With a mean-field microkinetic model on optB88-vdW//rev-vdW-DF2 (worse than guessing on published processes), we obtain for thermal ALD of Ir on Ir(111) from IrCl(CO)3, then chd (doses: 10 Pa for 2 s then 100 Pa for 10 s, with 5 s purges, chd: 1,3-cyclohexadiene) (remark: this model missed its lab check; the model has no sink for the precursor's carbon, so any that stays limits growth; unlimited, CVD-like growth from an endless supply of gas, with solid C favoured) a net Ir GPC at 300 °C of 1.9 atoms/nm² and a net Ir GPC at 400 °C of 110 atoms/nm².